Simulation summary

PBEsol predicts that Sm$_{3}$LaN$_{4}$ in #221 (remark: doubtful: the cell and its end members may not have kept one structure) has an energy of mixing from SmN and LaN in the Fm-3m structure of 40.22 meV/atom.